DFT results

cubic ordered Ga0.25Al0.75P in P-43m, substitutional Ce on the Al site, ordered alloy by DD-RSH-CAM => distance from the Ce atom to its nearest neighbour, P (charge +1) 2.63 Å, displacement of the Ce atom from the lattice site (charge +1) 0.07 Å, distance from the Ce atom to its nearest neighbour, P (charge 0) 2.72 Å, displacement of the Ce atom from the lattice site (charge 0) 0.08 Å